DFT results

(110)-oriented HfPd4Zn5 surface in P4/mmm, tetragonal, 8.7 Å slab by r2SCAN meta-GGA => density of states within about 0.2 eV of the Fermi energy 0.485 states/eV per atom